Q: What does RPBE//rev-vdW-DF2 give for the reaction CpH* → (Cp)* + H* on Ru(10-15) (remark: not checked against measurements)?
A: The reaction energy (each species adsorbed separately) is -0.26 eV.

Task: estimate the B3LYP-D4/C-PCM result for the transition state in the aqueous oxidation of the Si-H bond of Si(SiH3)3-H (a cluster model of silicon) by H2SO5 (3 further explicit waters, etchant at 1 mol/L, its parts already together, one-step oxidation; at this point: Si-O forms, H-O forms, Si-H breaks, O-O breaks and H transfer).
Answer: Si-H distance (bond to the leaving group) 1.588 Å, magnitude of the imaginary frequency 788 cm-1, Si-O distance (forming bond) 2.940 Å and angle between the forming bond and the bond to the leaving group 8 degrees

Q: What does DFT-HSE06 give for ScRh3B [Pm-3m] (structure optimized with r2SCAN)?
A: The mean Fermi velocity is 3.93 ×10⁵ m/s.

Q: What does r2SCAN ΔSCF on r2SCAN+rVV10 geometries give for an F atom (in F4W; bonded to W; one of 2 alike) of reacted WF6 (split into F4W (on Si and Ti), F (on Si and Ti) and F (on Ti)) on clean (001) face of TiSi2 in the C54 structure (θ = 0.64 nm⁻²) (remark: its lab check passed, but had no case like this; the thin slab distorts; the surface is metastable, as it has a lower form; other products may be lower)?
A: The core-level F 1s binding energy (from the Fermi level, calibrated to one measured line) is 684.51 eV.

Q: What does DFT-PBEsol give for wurtzite AlN with Ga on 33.3% of the cation sites (stress-free, one quasi-random Al32Ga16N48 cell, single domain) (remark: the same calculation in r2SCAN+rVV10 missed its lab check)?
A: The piezoelectric constant d33 is 4.4 pm/V, the piezoelectric constant d31 is -2.0 pm/V, the piezoelectric constant d15 is -3.4 pm/V and the piezoelectric constant d33,f of a clamped film (along c) is 3.30 pm/V.

Task: estimate the HSE06-D3(BJ)//r2SCAN+rVV10 result for the reaction O-H* + SiH2(NEt2)2 → O-SiH(NEt2)2* + H2 (first ligand exchange) on a-SiO2 slab with a surface OH concentration of 4.1 per nm² (1.45 nm² surface cell) (remark: one patch of a glass that a learned potential made).
Answer: theoretical gap of the thin slab with its surface states (before the step) 7.32 eV, highest occupied level of the slab (before the step, relative to vacuum) -9.09 eV, lowest unoccupied level of the slab (before the step, relative to vacuum) -1.78 eV, theoretical gap of the thin slab with its surface states (at the transition state) 4.62 eV, theoretical gap of the thin slab with its surface states (after the step, with any gaseous product gone) 4.78 eV and highest occupied level of the slab (after the step, with any gaseous product gone, relative to vacuum) -6.06 eV

Q: What does RPBE//r2SCAN+rVV10 give for the etch reaction ZnF2(s) + 2 Hacac(g) → Zn(acac)2(g) + 2 HF(g) of bulk crystalline ZnF2 [P42/mnm] (remark: only r2SCAN+rVV10 has a lab check's verdict)?
A: The overall reaction energy per atom removed is 0.75 eV.

Task: estimate the optB88-vdW//rev-vdW-DF2 result for the reaction ZnCl* → Zn* + Cl* on Cu(111) (remark: this method puts whole depositions too far uphill).
Answer: reaction energy (each species adsorbed separately) 0.17 eV

Task: estimate the rev-vdW-DF2 result for the reaction SiCl2I* → SiClI* + Cl* on Si-terminated ZrSi2(021) (axes c < a < b) (remark: not checked against measurements).
Answer: reaction energy (each species adsorbed separately) -0.74 eV

Task: estimate the transition-state theory on r2SCAN+rVV10 (no better than guessing on published processes) result for the initial uptake of tetrakis(dimethylamido)hafnium after the inhibitor butanal (100 Pa; a layer with a one-molecule gap in each cell wherever it stays) on adsorbate-free W(110) against non-crystalline Si3N4 with 4.3 NH2 and 4.3 NH per square nanometre (P_prec = 10 Pa) (remark: this method missed its lab check on sticking probabilities; first steps on ideal surfaces, not a film's selectivity; one patch of a glass that a learned potential made; the limits are for a further step that takes 1 s or no time; the slab has a lower form; this approach missed its lab check on selectivity; uptake on W(110) may be too high).
Answer: lower limit of log10 of the uptake rate on W(110) over that on Si3N4 (150 °C) -3.3, lower limit of log10 of the uptake rate on W(110) over that on Si3N4 (250 °C) -3.1, lower limit of log10 of the uptake rate on W(110) over that on Si3N4 (350 °C) -2.7, upper limit of log10 of the uptake rate on W(110) over that on Si3N4 (150 °C) -0.4, upper limit of log10 of the uptake rate on W(110) over that on Si3N4 (250 °C) -0.7 and upper limit of log10 of the uptake rate on W(110) over that on Si3N4 (350 °C) -0.7

Task: estimate the ωB97M(2)//PBE0-D3(BJ) result for the gas-phase reaction GeCl3(NHtBu) → GeCl3(NH2) + Me2C=CH2 (remark: not checked against measurements).
Answer: activation enthalpy at 298 K (one step) 270.7 kJ/mol

Q: What does r2SCAN+rVV10//rev-vdW-DF2 give for the reaction CH2C(C)CCH* → CH2CC* + CHC* on Ru/Si-terminated CsCl-type RuSi(110) (remark: not checked against measurements)?
A: The reaction energy (each species adsorbed separately) is 0.21 eV.

Task: estimate the DFT-PBEsol result for the asymmetric 21.8° grain boundary (1 -5 3)/(1 -17 5) (Σ21) in CsCl-type IrAl (remark: not checked against measurements).
Answer: grain boundary energy 1.6 J/m²

Q: What does ωB97M-V//ωB97X-D3(BJ) give for gaseous Y(NH2) (name: amidoyttrium)?
A: The Y 5s share of the orbital emptied by vertical ionization is 87 %, the Y 4d share of the orbital emptied by vertical ionization is 7 %, the share of the orbital emptied by vertical ionization that lies outside the free atoms' occupied shells is 5 % and the root-mean-square radius of the orbital emptied by vertical ionization is 2.2 Å.

Q: What does rev-vdW-DF2 give for Al-terminated Al3Ti(110) with additional Al adatoms on top (1.4 nm² surface supercell)?
A: The work function (0.7 per nm²) is 4.36 eV, the mean Bader charge per adsorbate (0.7 per nm²) is 0.03 e, the work function (2.1 per nm²) is 4.30 eV, the mean Bader charge per adsorbate (2.1 per nm²) is -0.03 e, the work function (4.3 per nm²) is 4.43 eV and the mean Bader charge per adsorbate (4.3 per nm²) is -0.01 e.

Q: What does HSE06 on r2SCAN geometries give for interstitial Si at the Si core of the basal 90° Shockley partial in SiC [P63mc] (4H polytype, Burgers vector 1/3⟨1-100⟩, line along ⟨11-20⟩, glide plane (0001), core structure: glide set, with the double-period reconstruction, one defect per 12.3 Å of line) (remark: the same calculation in r2SCAN missed its lab check in Si)?
A: The binding energy to the dislocation (positive if they attract, Fermi level 0.6 eV above the valence band) is 3.56 eV and the binding energy to the dislocation (positive if they attract, Fermi level 2.91 eV above the valence band) is 5.26 eV.

Task: estimate the rev-vdW-DF2 result for Si2H6* dissociation to 2 SiH3* on the Si termination of CoSi2(111) (remark: this method missed its lab check; an adsorbed state has a lower form, perhaps behind a barrier).
Answer: activation barrier from the adsorbed reactant 0.75 eV

Q: What does r2SCAN+rVV10 give for the reaction O-[C3H9Si]* + HfCl4 → O-HfCl3* + [C3H9Si]Cl at a full inhibitor layer of (dimethylamino)trimethylsilane (bound by SiMe3(NMe2) + H* → SiC3H9* + C2H7N; 3.4 per nm²), less one molecule per cell, on amorphous TiO2 surface bearing 4.1 OH groups per nm² (1.46 nm² surface unit cell) (remark: not checked against measurements; one patch of a glass that a learned potential made)?
A: The transition-state energy (relative to the separated reactants) is -0.05 eV, the activation barrier (from the adsorbed state) is 1.76 eV, the reaction energy (from the separated reactants to the adsorbed products) is -0.90 eV and the reaction energy (from the separated reactants to the separated products) is 0.12 eV.

Task: estimate the ωB97M-V/SMD//B3LYP-D4 result for HF2⁻-mediated Si–N bond scission in the SiCN model cluster Si(OH)3-NHCH3 in water (1 M etchant, 3 more waters treated explicitly, associative channel) (remark: this method missed its lab check; the change with temperature is unreliable; ωB97M-V's Si-N barriers are far below those from measured etch rates).
Answer: Gibbs energy barrier at 80 °C (largest rise from the reactants or any minimum reached first) 33.7 kJ/mol and log10 of the Eyring rate per bond in s⁻¹ (80 °C, 1 mol/L of etchant) 7.9

Task: estimate the PBE0-D3(BJ)/SMD//B3LYP-D4 result for the oxidation by aqueous H2O2 of the Si-Si bond at a (100)-like Si(OH)2-Si edge site of the H-terminated Si10 cage model of silicon (3 additional explicit water molecules, 1 M etchant, stepwise oxidation) (remark: this method missed its lab check).
Answer: Gibbs energy of the reactant complex relative to the separated reactants (25 °C) 16.6 kJ/mol, Gibbs energy of the intermediate relative to the separated reactants (adduct, 25 °C) 67.1 kJ/mol, Gibbs energy of the second transition state relative to the separated reactants (Si-O forms, Si-Si breaks, O-O breaks and 2 H transfers, 25 °C) 69.4 kJ/mol and Gibbs energy of the product complex relative to the separated reactants (25 °C) -480.5 kJ/mol

Q: What does scalar-relativistic CCSD(T) give for a pair of neutral Li and K atoms in vacuum (most stable electronic state found, E = 0 for the dissociated atoms) (remark: not checked against measurements)?
A: The interaction energy (0.25 Å apart) is 953.5 eV, the interaction energy (0.3 Å apart) is 657.3 eV, the interaction energy (0.35 Å apart) is 463.9 eV, the interaction energy (0.4 Å apart) is 335.0 eV, the interaction energy (0.45 Å apart) is 248.0 eV and the interaction energy (0.5 Å apart) is 188.4 eV.

Q: What does DFT-r2SCAN give for an In atom (bonded to 5 O; to 6 O without the defect; 2.65 Å from the defect) at an O vacancy holding one H (charge +1; as H on metal; the missing O was bonded to 2 In and 2 Zn; nearest metals In at 2.0 Å, Zn at 2.2 Å, Zn at 2.2 Å, In at 2.6 Å and Zn at 3.2 Å) in amorphous-phase InGaZnO4 (remark: such values missed their lab check, which had only other elements; a learned potential made the glass)?
A: The quadrupole coupling C_Q of ¹¹⁵In is 177 MHz and the field-gradient asymmetry η is 0.21.

Q: What does r2SCAN+rVV10 give for an Al atom (in C4H10Al; bonded to 2 C, and to 2 O of the surface) of reacted AlEt3 (split into C4H10Al (on O) and C2H5 (on Mo)) on p(2×1)-O/Mo(110) (0.5 ML, threefold hollow) (θ = 0.89 nm⁻²) (remark: other products may be lower)?
A: The bond length Al-C is 1.97 Å, the bond length Al-O (to the surface) is 1.87 Å and the height above the adsorbate-free surface's top heavy atom is 1.5 Å.

Task: estimate the DFT (LDA) result for an untwisted (0°) bilayer of ZrS2 atop GaSe with the bottom-to-top stacking sequence AbbA BcA (stacking order: bottom → top, anions: uppercase, in-plane lattices: strained to match) (remark: not checked against measurements).
Answer: theoretical band gap 0.52 eV